Within PBEsol+DMFT, TiZnIn2 (P4/mmm) (on the lattice of ScZnIn2) is found to have a largest long-lived d-shell local moment in the paramagnetic state of 0.226 μ_B, a largest instantaneous d-shell magnetic moment of 1.730 μ_B and a m*/m_band of 1.236.

HfVCN (P-6m2) was studied in PBEsol+DMFT, where its largest long-lived d-shell local moment in the paramagnetic state equals 0.119 μ_B, its largest instantaneous d-shell magnetic moment equals 1.739 μ_B and its m*/m_band equals 1.202.

Within PBEsol+DMFT, SrNiSiN (P4/nmm) (on the lattice of SrNiGeN) is found to have a largest long-lived d-shell local moment in the paramagnetic state of 0.019 μ_B, a largest instantaneous d-shell magnetic moment of 0.700 μ_B and a m*/m_band of 1.015.

VS2 (R3m) (-1.2% [1-100] uniaxial strain) was studied in PBEsol+DMFT, where its largest long-lived d-shell local moment in the paramagnetic state equals 0.447 μ_B, its largest instantaneous d-shell magnetic moment equals 1.803 μ_B and its m*/m_band equals 1.459.

Within PBEsol+DMFT, IrPdHf2 (Fm-3m) is found to have a largest long-lived d-shell local moment in the paramagnetic state of 0.017 μ_B, a largest instantaneous d-shell magnetic moment of 0.794 μ_B and a m*/m_band of 1.005.

TiN (P-6m2) was studied in PBEsol+DMFT, where its largest long-lived d-shell local moment in the paramagnetic state equals 0.224 μ_B, its largest instantaneous d-shell magnetic moment equals 1.432 μ_B and its m*/m_band equals 1.303.

Within PBEsol+DMFT, Ta4Mo (I4/m) is found to have a largest long-lived d-shell local moment in the paramagnetic state of 0.070 μ_B, a largest instantaneous d-shell magnetic moment of 1.700 μ_B and a m*/m_band of 1.011.

Within PBEsol+DMFT, Ti2ZrNi4Sb4 (I-42m) is found to have a largest long-lived d-shell local moment in the paramagnetic state of 0.032 μ_B and a largest instantaneous d-shell magnetic moment of 1.625 μ_B.

Y3FeSb (Pm-3m) was studied in PBEsol+DMFT, where its largest long-lived d-shell local moment in the paramagnetic state equals 0.187 μ_B, its largest instantaneous d-shell magnetic moment equals 1.645 μ_B and its m*/m_band equals 1.073.

alpha-TiPt was studied in PBEsol+DMFT, where its largest long-lived d-shell local moment in the paramagnetic state equals 0.224 μ_B, its largest instantaneous d-shell magnetic moment equals 1.615 μ_B and its m*/m_band equals 1.206.

WMoS3Se (P3m1) (+1.2% [0001] uniaxial strain) was studied in PBEsol+DMFT, where its largest long-lived d-shell local moment in the paramagnetic state equals 0.068 μ_B and its largest instantaneous d-shell magnetic moment equals 1.728 μ_B.

RuSeF (P3m1) was studied in PBEsol+DMFT, where its largest long-lived d-shell local moment in the paramagnetic state equals 0.446 μ_B, its largest instantaneous d-shell magnetic moment equals 1.637 μ_B and its m*/m_band equals 1.528.